PET-OMat-S (machine-learned potential) gives Sn4Si3 (R3m) (+2% biaxial strain in the (0001) plane) a volume of 30.0 Å³ per atom.
r²SCAN gives Y4P3Bi (Pm-3m) (external pressure of 1 GPa) a reflectance at 589 nm of 36.23 %, a refractive index at 589 nm of 3.253, an extinction coefficient at 589 nm of 1.522, a refractive index at 193 nm of 1.687 and an extinction coefficient at 193 nm of 2.057.
GAM predicts that Ag12Al5Ga (P-62m) has an energy of formation of 0.02 eV per atom.
rev-vdW-DF2 predicts that Pb3Ni2S5 (Cmmm) has an energy of formation of -0.38 eV per atom.
HSE predicts that Sc4Fe2O (I4/mmm) has a net moment of 0.24 μB per atom.
GGA-PBEsol gives TiHf2NbO8 (Cm) (-2.4% [001] uniaxial strain) a calculated band gap of 0.00 eV.
r²SCAN predicts that HgNi2O4 (Fd-3m) has a largest spin moment on one atom of 1.050 μB.
SevenNet-0 (machine-learned potential) predicts that CrRu2Rh6 (C2/m) has a volume of 14.0 Å³ per atom.